First-principles data

Crystal	Case	Method	Remark	Result
R-type MoSe2 homobilayer midway between the AbA BcB and AbA CaC registries	at 2 GPa vertical pressure, sites listed from the bottom up, capitals for anions	r²SCAN+rVV10	not checked against measurements	GSFE (enthalpy) w.r.t. AbA BcB stacking 27.24 meV per unit cell; interlayer distance between facing atomic planes 3.133 Å
a parallel bilayer of MoS2 midway between AbA BcB and AbA CaC stacking	under a vertical pressure of 1 GPa, sites lettered from the bottom, anions in capitals	HSE06-D3(BJ) on r²SCAN+rVV10 geometries	not checked against measurements; sensitive to the layer spacing, which this method didn't relax	GSFE (enthalpy) w.r.t. AbA BcB stacking 31.38 meV per unit cell
R-type WS2 homobilayer midway between the AbA BcB and AbA CaC registries	at 8 GPa vertical pressure, sites listed from the bottom up, capitals for anions	DFT (LDA)	not checked against measurements	GSFE (enthalpy) w.r.t. AbA BcB stacking 66.80 meV per unit cell; interlayer distance between facing atomic planes 2.581 Å
parallel bilayer of WSe2 with its upper layer shifted 1/6 of the cell's long diagonal from AbA AbA stacking	under a vertical pressure of 4 GPa, sites lettered from the bottom, anions in capitals, AbA BcB is at 1/3	r²SCAN+rVV10	not checked against measurements	GSFE (enthalpy) w.r.t. AbA BcB stacking 119.19 meV per unit cell; interlayer distance between facing atomic planes 3.234 Å; Δφ (electrostatic potential in vacuum, above minus below) -18.8 mV
parallel bilayer of H-MoTe2 midway between AbA BcB and AbA CaC stacking	at 0.5 GPa vertical pressure, sites listed from the bottom up, capitals for anions	r²SCAN+rVV10	not checked against measurements	GSFE (enthalpy) w.r.t. AbA BcB stacking 22.86 meV per unit cell; interlayer distance between facing atomic planes 3.617 Å